Calculated properties

At the r²SCAN + a wind-force scattering model level, the hop of a single Si impurity into an adjacent Au vacancy in gold [Fm$\bar{3}$m] (d = 2.92 Å, Δ(x, y, z) = (0, 0.5, 0.5) in fractional coordinates) (remark: this method missed its lab check; another atom leaves its site on the way) shows a wind effective valence times resistivity, K, with the current parallel to the atomic jump (negative sign for a wind force along the electron flow) of -249 micro-ohm cm.